DFT results

formula; symmetry; case; functional; remark; result
YSc3O6; Ia-3; interstitial C; DFT-r2SCAN; -; "E_bind (single C interstitial) -5.53 eV; relaxation volume of one C interstitial 9.4 Å3; C-induced change in net cell magnetic moment (one atom added) 0.00 μ_B"
inverse spinel Zn2SnO4; Imma; interstitial C; DFT-r2SCAN; -; "E_bind (single C interstitial) -4.62 eV; relaxation volume of one C interstitial 12.5 Å3; C-induced change in net cell magnetic moment (one atom added) 0.00 μ_B"
FeB-type titanium monosilicide; Pnma, orthorhombic; C interstitial; DFT-r2SCAN; -; "E_bind (single C interstitial) -1.66 eV; relaxation volume of one C interstitial 4.7 Å3; C-induced change in net cell magnetic moment (one atom added) 0.00 μ_B"
Hf₅Zr₂N₂; C2/m, monoclinic; C interstitial; DFT-r2SCAN; -; "E_bind (single C interstitial) 2.22 eV; relaxation volume of one C interstitial 2.8 Å3; C-induced change in net cell magnetic moment (one atom added) 0.00 μ_B"
ordered NiGe₀.₂₅Si₀.₇₅; P2₁/m, monoclinic; C interstitial; DFT-r2SCAN; -; "E_bind (single C interstitial) -2.92 eV; relaxation volume of one C interstitial 9.3 Å3; C-induced change in net cell magnetic moment (one atom added) 0.00 μ_B"
Hf₃ZrN; Cm, monoclinic; C interstitial; DFT-r2SCAN; -; "E_bind (single C interstitial) 1.68 eV; relaxation volume of one C interstitial 3.2 Å3; C-induced change in net cell magnetic moment (one atom added) 0.00 μ_B"
iridium trioxide; R3̄c, rhombohedral; C interstitial; DFT-r2SCAN; with the framework broken; E_bind (single C interstitial) 2.97 eV
Hf₃ZnN; Cmcm, orthorhombic; C interstitial; DFT-r2SCAN; -; "E_bind (single C interstitial) 0.06 eV; relaxation volume of one C interstitial 6.3 Å3; C-induced change in net cell magnetic moment (one atom added) 0.00 μ_B"